Calculated properties

Within PBE, the B-segregated Σ11 (113) Cu GB is found to have a work of separation W_sep of 3.04 J m⁻², an energy change on solute segregation of -1.17 eV per solute, an E_seg (weakest-bound solute) of -1.17 eV and a grain boundary excess volume per unit area of 0.246 Å.
The (101) surface of CoSn2 in I4/mcm (no spin) was studied in r2SCAN meta-GGA, where its vacuum work function equals 4.36 eV.
Within r2SCAN meta-GGA, Ni4CoLa in Cmmm, #65 is found to have a mass per unit volume of 8.42 g/cm^3, an energy relative to the most stable decomposition products of 34 meV per atom, a cohesive energy of 4.72 eV/atom and a DOS at the Fermi level of 0.75 per eV per atom.
Ni3Ga2Al in Cmcm was studied in r2SCAN meta-GGA, where its mass per unit volume equals 8.00 g/cm^3, its energy relative to the most stable decomposition products equals 24 meV per atom, its cohesive energy equals 4.34 eV/atom and its DOS at the Fermi level equals 0.40 per eV per atom.
Within r2SCAN+rVV10, Te3I in R-3m, #166 is found to have a mass per unit volume of 6.15 g/cm^3, an energy relative to the most stable decomposition products of 133 meV per atom, a cohesive energy of 2.13 eV/atom and a DOS at the Fermi level of 0.71 per eV per atom.
pentalithium aluminate in Pmmn, #59 was studied in HSE06 hybrid DFT, where its calculated minimum vertical gap between the valence and conduction bands equals 6.78 eV.
Within r2SCAN+rVV10, In3La in Pm-3m, #221 is found to have a magnetization M of 0.00 μB/atom.
Within DFT (PBE), the (112) surface plane of ZrLu3 in I4/mmm, #139 is found to have a vacuum work function of 3.65 eV.